Computed values

crystal & symmetry & case & theory & remark & result \\
\hline
diamond-cubic Ge & Fd-3m & vacancy of Ge next to interstitial F, at the measured lattice, charge -2, spin 1/2, about C1 symmetry, nucleus: Ge with 4 Ge at 2.45 to 2.49 Å, 7.57 Å from the atom with the most spin & DD-PBE0 on HSE06 geometries & probably depends on the cell's size; sensitive to the k-mesh; the isotropic part lacks core polarization & a_iso(⁷³Ge) -8.02 MHz; b(⁷³Ge) (hyperfine tensor with A∥ = a + 2b) -1.76 MHz \\
splitting of CH₃* into CH₂* and H* on the (110) face of molybdenum already carrying 7.1 CH₃ per square nanometer & - & surface cell area 1.12 nm² & RPBE//rev-vdW-DF2 & - & barrier height from the adsorbed reactant to the transition state 0.63 eV; difference in gas-referenced transition-state energy between the covered and clean surfaces (covered − clean) 0.93 eV \\
bare NiO(100) & - & etch step HF(g) → HF (on 1 Ni) (HF splitting its H-F bond, starting over Ni and O), 1.38 nm² cell & RPBE//r2SCAN+rVV10 & not checked against measurements; no Hubbard U & reaction energy ΔE for the same dissociation step (most stable product found relative to the isolated reactants, possibly bonded differently than in the equation) -0.13 eV \\
SF₄ adsorbed on α-cristobalite SiO₂(101) with a mixed termination of 2.4 trimethylsiloxy and 2.4 OH nm⁻² & - & 0.61 intact molecules per nm² & r2SCAN+rVV10 & distant slab atoms move, so it may depend on the cell's size; one of several forms of this termination; at best metastable, as a reacted form is lower in r2SCAN+rVV10 & O-H(surf)···F hydrogen bond length (shortest, H···F) 1.74 Å; largest adsorption-induced change in S-F bond length 0.093 Å \\
amorphous oxide with a metal composition of In:Ga:Zn = 1:1:4 & - & O atom (bonded to 2 In, 1 Ga and 1 Zn at 1.88 to 2.34 Å), no defects, quench #4 & r2SCAN with semicore states & such values missed their lab check; a learned potential made the glass & ¹⁷O quadrupole coupling C_Q (eQV_zz/h) 2.86 MHz \\
S substitutional at the Se site of freestanding single-layer 1T-PtSe₂ & - & - & HSE06 & such sites, shapes and spins missed their lab check & spin magnetic moment per supercell, charge state 0 0.0 Bohr magnetons; nearest-neighbour S–Pt distance in charge state 0 2.40 Å; net atomic charge of S from Bader analysis, charge state 0 -0.31 e \\
oxygen vacancy near the a-Al₂O₃/a-InGa₃Zn₂O₈ interface & - & 5.1 Å into the amorphous Al2O3 from interface 2, total charge +1, reaction: H in the O vacancy → the vacancy + H on a nearby anion & HISS & one path at one site in one model; the products have a lower arrangement; not checked against measurements & back-reaction barrier, Eb,rev 0.29 eV; reaction energy 1.79 eV \\
monoclinic HfO2 & P21/c & C on O's site next to Si on Hf's site, charge +3, at a 3-fold site of O, C1 symmetry, local vibrational mode: the 2nd highest of 2, mainly a stretch of O-C & HSE06 at r2SCAN's lattice & its lab check passed, but had no case like this & ω_harm 1120 cm⁻¹ \\